Within HSEsol, Ga4AlBP4Sb2 (Cm) is found to have a calculated Eg of 1.43 eV.
Within vdW-DF-C09, Sr2Ir4CuSb3 (P-4m2) is found to have a near-Fermi-level density of states (DOS, window half-width ≈ 0.2 eV) of 0.554 states/eV per atom.